Simulation summary

monolayer CdCl2 on monolayer HfSe2 in antiparallel AbC BaC stacking, stacking written from the bottom layer up, anion sites capitalized, lattice mismatch fully accommodated by strain
functional: HSE06-D3(BJ) on r²SCAN+rVV10 geometries
remark: not checked against measurements; sensitive to the layer spacing, which this method didn't relax
stacking energy ΔE_stack relative to the AbC AcB registry: 9.38 meV per unit cell

bilayer of ZrSSe (S-Zr-Se from the bottom) on HfSe2 in AbC BaC stacking, stacking written from the bottom layer up, anion sites capitalized, lattice mismatch fully accommodated by strain
functional: r²SCAN+rVV10
remark: not checked against measurements
stacking energy ΔE_stack relative to the AbC AcB registry: -2.71 meV per unit cell
van der Waals gap (distance between facing atomic planes): 3.130 Å
electrostatic potential step Δφ across the slab (vacuum above minus below): -117.1 mV
interlayer C-mode frequency (rigid-layer approximation): 13.3 cm^-1
rigid-layer breathing mode frequency: 30.7 cm^-1
interlayer electron transfer (bottom to top): 1.43 ×10¹² cm⁻²